A-lanthanum oxide, vacancy-vacancy pair (VLa–VO), most stable configuration of each charge state
functional: DFT (r2SCAN)
remark: the supercell may bias an open shell's anisotropy; not checked against measurements
lowest eigenvalue of the elastic dipole tensor in charge state -2, with the Fermi level at the VBM (positive for lattice expansion): 3.2 eV
P2 (principal elastic dipole components ordered P1 ≤ P2 ≤ P3, positive = expansive), q = -2, EF = E_VBM: 7.3 eV
highest elastic dipole principal value for the defect with charge -2, Fermi level at the top of the valence band (expansion positive): 8.6 eV

polar orthorhombic hafnium oxide in Pca21, No. 29, C-Ti pair (CO–TiHf), most stable configuration of each charge state
functional: DFT (r2SCAN)
remark: not checked against measurements
lowest eigenvalue of the elastic dipole tensor in charge state -2, with the Fermi level at the VBM (positive for lattice expansion): 1.1 eV
P2 (principal elastic dipole components ordered P1 ≤ P2 ≤ P3, positive = expansive), q = -2, EF = E_VBM: 6.7 eV
highest elastic dipole principal value for the defect with charge -2, Fermi level at the top of the valence band (expansion positive): 10.5 eV

alpha-quartz silica in P3221, No. 154, interstitial Si (Si_i), most stable configuration of each charge state
functional: DFT (r2SCAN)
remark: a doubtful state; the supercell may bias an open shell's anisotropy; depends on the cell's size; not checked against measurements
lowest eigenvalue of the elastic dipole tensor in charge state +1, with the Fermi level at the VBM (positive for lattice expansion): -1.2 eV
P2 (principal elastic dipole components ordered P1 ≤ P2 ≤ P3, positive = expansive), q = +1, EF = E_VBM: 11.2 eV
highest elastic dipole principal value for the defect with charge +1, Fermi level at the top of the valence band (expansion positive): 19.4 eV

cubic diamond (carbon), N-vacancy pair (NC–VC), most stable configuration of each charge state
functional: HSEsol
lowest eigenvalue of the elastic dipole tensor in charge state +1, with the Fermi level at the VBM (positive for lattice expansion): -8.7 eV
P2 (principal elastic dipole components ordered P1 ≤ P2 ≤ P3, positive = expansive), q = +1, EF = E_VBM: -8.7 eV
highest elastic dipole principal value for the defect with charge +1, Fermi level at the top of the valence band (expansion positive): 12.9 eV

sapphire (alumina), N-N pair (NO–NO), most stable configuration of each charge state
functional: hybrid DFT (HSE06)
remark: the supercell may bias an open shell's anisotropy; not checked against measurements
lowest eigenvalue of the elastic dipole tensor in charge state +2, with the Fermi level at the VBM (positive for lattice expansion): 5.1 eV
P2 (principal elastic dipole components ordered P1 ≤ P2 ≤ P3, positive = expansive), q = +2, EF = E_VBM: 10.5 eV
highest elastic dipole principal value for the defect with charge +2, Fermi level at the top of the valence band (expansion positive): 23.3 eV

AlN (aluminum nitride), Si-Si pair (SiAl–SiAl), most stable configuration of each charge state
functional: DD-r2SCAN
remark: not checked against measurements
P_min (q = 0), lowest principal value of the elastic dipole tensor Pij (P > 0 for expansion): -5.0 eV
P2 (q = 0), elastic dipole tensor eigenvalue with P1 ≤ P2 ≤ P3 (positive for expansion): -0.7 eV
largest principal value of the elastic dipole tensor in charge state 0 (positive for lattice expansion): 7.9 eV

Si (silicon), N-N pair (N_i–N_i), most stable configuration of each charge state
functional: DFT (r2SCAN)
P_min (q = 0), lowest principal value of the elastic dipole tensor Pij (P > 0 for expansion): -3.9 eV
P2 (q = 0), elastic dipole tensor eigenvalue with P1 ≤ P2 ≤ P3 (positive for expansion): 5.8 eV
largest principal value of the elastic dipole tensor in charge state 0 (positive for lattice expansion): 22.4 eV

InGaZnO4 in P2/m, interstitial F, with its cations ordered, in its lowest form at each charge
functional: hybrid DFT (HSE06)
remark: the supercell may bias an open shell's anisotropy; not checked against measurements
P_min (q = 0), lowest principal value of the elastic dipole tensor Pij (P > 0 for expansion): 8.0 eV
P2 (q = 0), elastic dipole tensor eigenvalue with P1 ≤ P2 ≤ P3 (positive for expansion): 14.0 eV
largest principal value of the elastic dipole tensor in charge state 0 (positive for lattice expansion): 15.0 eV

wurtzite ZnO in P63mc, F on O's site next to a vacancy of Zn, in its lowest form at each charge
functional: HSEsol
remark: not checked against measurements
lowest eigenvalue of the elastic dipole tensor in charge state +1, with the Fermi level at the VBM (positive for lattice expansion): 5.3 eV
P2 (principal elastic dipole components ordered P1 ≤ P2 ≤ P3, positive = expansive), q = +1, EF = E_VBM: 7.4 eV
highest elastic dipole principal value for the defect with charge +1, Fermi level at the top of the valence band (expansion positive): 8.5 eV

bixbyite indium oxide, interstitial C (C_i), lowest-energy structure on the migration pathway
functional: DFT (r2SCAN)
remark: a rival form or path lies close; not checked against measurements
lowest eigenvalue of the elastic dipole tensor in charge state +4, with the Fermi level at the VBM (positive for lattice expansion): 19.1 eV
P2 (principal elastic dipole components ordered P1 ≤ P2 ≤ P3, positive = expansive), q = +4, EF = E_VBM: 24.7 eV
highest elastic dipole principal value for the defect with charge +4, Fermi level at the top of the valence band (expansion positive): 26.3 eV

4H-silicon carbide, Tc at the Si position (TcSi), most stable configuration of each charge state
functional: DFT (r2SCAN)
remark: not checked against measurements
P_min (q = 0), lowest principal value of the elastic dipole tensor Pij (P > 0 for expansion): 6.4 eV
P2 (q = 0), elastic dipole tensor eigenvalue with P1 ≤ P2 ≤ P3 (positive for expansion): 8.8 eV
largest principal value of the elastic dipole tensor in charge state 0 (positive for lattice expansion): 11.4 eV

β-Ga2O3 in C2/m, C on O's site next to Cl on O's site, in its lowest form at each charge
functional: hybrid DFT (HSE06)
remark: not checked against measurements
lowest eigenvalue of the elastic dipole tensor in charge state -1, with the Fermi level at the VBM (positive for lattice expansion): 22.1 eV
P2 (principal elastic dipole components ordered P1 ≤ P2 ≤ P3, positive = expansive), q = -1, EF = E_VBM: 22.4 eV
highest elastic dipole principal value for the defect with charge -1, Fermi level at the top of the valence band (expansion positive): 24.2 eV

cubic yttrium oxide, H-H pair (H_i–H_i), most stable configuration of each charge state
functional: DFT (r2SCAN)
remark: not checked against measurements
P_min (q = 0), lowest principal value of the elastic dipole tensor Pij (P > 0 for expansion): 3.0 eV
P2 (q = 0), elastic dipole tensor eigenvalue with P1 ≤ P2 ≤ P3 (positive for expansion): 4.2 eV
largest principal value of the elastic dipole tensor in charge state 0 (positive for lattice expansion): 7.5 eV

theta-CuAl2 in I4/mcm, vanadium (V, which isn't a vacancy) on Al's site
functional: DFT (r2SCAN)
remark: not checked against measurements
algebraically smallest eigenvalue of Pij, the elastic dipole tensor (positive if the crystal expands): -2.0 eV
median of the three elastic dipole tensor eigenvalues (positive when the crystal tends to expand): -0.6 eV
largest principal value of the elastic dipole tensor (positive for lattice expansion): 0.0 eV

GaN (gallium nitride), interstitial Ru (Ru_i), lowest-energy structure on the migration pathway
functional: DFT (r2SCAN)
remark: not checked against measurements
lowest eigenvalue of the elastic dipole tensor in charge state +2, with the Fermi level at the VBM (positive for lattice expansion): 8.6 eV
P2 (principal elastic dipole components ordered P1 ≤ P2 ≤ P3, positive = expansive), q = +2, EF = E_VBM: 22.1 eV
highest elastic dipole principal value for the defect with charge +2, Fermi level at the top of the valence band (expansion positive): 22.1 eV

alpha-MoSi2 in I4/mmm, Hf on Mo's site
functional: DFT (PBEsol)
remark: not checked against measurements
algebraically smallest eigenvalue of Pij, the elastic dipole tensor (positive if the crystal expands): 6.9 eV
median of the three elastic dipole tensor eigenvalues (positive when the crystal tends to expand): 6.9 eV
largest principal value of the elastic dipole tensor (positive for lattice expansion): 14.2 eV

monoclinic ZrO2 in P21/c, Ti on Zr's site, in its lowest form at each charge
functional: DD-r2SCAN
remark: the supercell may bias an open shell's anisotropy; not checked against measurements
lowest eigenvalue of the elastic dipole tensor in charge state -1, with the Fermi level at the VBM (positive for lattice expansion): -5.9 eV
P2 (principal elastic dipole components ordered P1 ≤ P2 ≤ P3, positive = expansive), q = -1, EF = E_VBM: -3.7 eV
highest elastic dipole principal value for the defect with charge -1, Fermi level at the top of the valence band (expansion positive): 0.8 eV

β-silicon nitride, interstitial Au (Au_i), most stable configuration of each charge state
functional: hybrid DFT (HSE06)
remark: the supercell may bias an open shell's anisotropy; not checked against measurements
P_min (q = 0), lowest principal value of the elastic dipole tensor Pij (P > 0 for expansion): 4.7 eV
P2 (q = 0), elastic dipole tensor eigenvalue with P1 ≤ P2 ≤ P3 (positive for expansion): 10.0 eV
largest principal value of the elastic dipole tensor in charge state 0 (positive for lattice expansion): 10.0 eV

Al (aluminum), Ge-vacancy pair (GeAl–VAl), lowest-energy structure on the migration pathway
functional: DFT (PBEsol)
remark: this method missed its lab check
algebraically smallest eigenvalue of Pij, the elastic dipole tensor (positive if the crystal expands): -2.3 eV
median of the three elastic dipole tensor eigenvalues (positive when the crystal tends to expand): -2.2 eV
largest principal value of the elastic dipole tensor (positive for lattice expansion): -1.7 eV

rutile SnO2 in P42/mnm, interstitial O, in its lowest form at each charge
functional: hybrid DFT (HSE06)
remark: not checked against measurements
P_min (q = 0), lowest principal value of the elastic dipole tensor Pij (P > 0 for expansion): 0.5 eV
P2 (q = 0), elastic dipole tensor eigenvalue with P1 ≤ P2 ≤ P3 (positive for expansion): 12.1 eV
largest principal value of the elastic dipole tensor in charge state 0 (positive for lattice expansion): 13.8 eV

Ru (ruthenium), Co on a lattice site (CoRu)
functional: RPBE
remark: the same calculation in PBEsol missed its lab check
algebraically smallest eigenvalue of Pij, the elastic dipole tensor (positive if the crystal expands): -5.5 eV
median of the three elastic dipole tensor eigenvalues (positive when the crystal tends to expand): -5.1 eV
largest principal value of the elastic dipole tensor (positive for lattice expansion): -5.1 eV

GaAs (gallium arsenide), vacancy-H pair (Va_As–H_i), most stable configuration of each charge state
functional: DD-r2SCAN
P_min (q = 0), lowest principal value of the elastic dipole tensor Pij (P > 0 for expansion): -13.3 eV
P2 (q = 0), elastic dipole tensor eigenvalue with P1 ≤ P2 ≤ P3 (positive for expansion): -3.3 eV
largest principal value of the elastic dipole tensor in charge state 0 (positive for lattice expansion): 3.3 eV

MgO (magnesium oxide), Zr at the Mg position (ZrMg), most stable configuration of each charge state
functional: DD-r2SCAN
remark: the supercell may bias an open shell's anisotropy; not checked against measurements
P_min (q = 0), lowest principal value of the elastic dipole tensor Pij (P > 0 for expansion): 11.1 eV
P2 (q = 0), elastic dipole tensor eigenvalue with P1 ≤ P2 ≤ P3 (positive for expansion): 11.1 eV
largest principal value of the elastic dipole tensor in charge state 0 (positive for lattice expansion): 14.1 eV

bromellite (beryllium oxide), H-H pair (H_i–H_i), most stable configuration of each charge state
functional: hybrid DFT (HSE06)
remark: not checked against measurements
P_min (q = 0), lowest principal value of the elastic dipole tensor Pij (P > 0 for expansion): 9.3 eV
P2 (q = 0), elastic dipole tensor eigenvalue with P1 ≤ P2 ≤ P3 (positive for expansion): 9.3 eV
largest principal value of the elastic dipole tensor in charge state 0 (positive for lattice expansion): 9.6 eV